First-principles data

r²SCAN gives TiTa2Si2C5 (P3m1) (remark: without LO-TO splitting) a highest optical phonon frequency at Γ of 797 cm^-1.
BLYP predicts that Zr4PdAu (I422) has a formation energy per atom of -0.43 eV per atom.